Compound  Symmetry  Method  Result
LaMnCoC2  I-4m2, no. 119  r²SCAN  CIELAB lightness L* 75; color coordinate a* 1; b* coordinate in CIELAB colour space 3; chroma (C*ab) 4
TaC2H6TeCl5  Cmc21  r²SCAN+rVV10  5d-projected electron count per Ta site in the occupied bands 3.3; 2p-projected electron count per C site in the occupied bands 3.5; normalized first moment of the occupied C 2p projected density of states about the VBM -4.37 eV; 1s-projected electron count per H site in the occupied bands 0.6; normalized first moment of the occupied H 1s projected density of states about the VBM -4.75 eV; 5s-projected electron count per Te site in the occupied bands 1.7